Simulation summary

HSE06 hybrid DFT gives Sn2Ba (Pnma, No. 62) a formation energy of -0.60 eV/atom.

r²SCAN+rVV10 gives WSc2B6 (P6/mmm, No. 191) a formation energy of -0.82 eV/atom.

DFT (PBEsol) gives RhIr2Ru3Mo2 (Amm2, No. 38) a formation energy of -0.25 eV/atom.

PET-OMat-S (machine-learned potential) predicts that Nb4CP2N (P-3m1, No. 164) has a formation energy of -0.82 eV/atom.

AM05 gives OsCs2O2F4 (C2/m, No. 12) (remark: doubtful: it includes the strain energy of another functional's geometry) a formation energy of -1.99 eV/atom.

MS-PBEl gives AlInIr2 (P4/mmm, No. 123) a formation energy of -0.49 eV/atom.

r2SCAN meta-GGA predicts that Ba3HfZr2O9 (P-3m1) has a formation energy of -3.62 eV/atom.

optB86b-vdW predicts that Ga2AlNi3Fe3Ta3 (Imm2, No. 44) (remark: doubtful: it includes the strain energy of another functional's geometry) has a formation energy of -0.33 eV/atom.

mBEEF predicts that AlIn3As2P2 (Cmm2, No. 35) has a formation energy of -0.40 eV/atom.

PET-OMAD-S+D3(BJ) (machine-learned potential) gives GaHg2AgTe4 (I-42m, No. 121) a formation energy of -0.08 eV/atom.

r²SCAN+SOC gives Ag2LaMg (R-3m, No. 166) a formation energy of -0.28 eV/atom.

r2SCAN meta-GGA predicts that inverse perovskite SnCa3O has a formation energy of -1.82 eV/atom.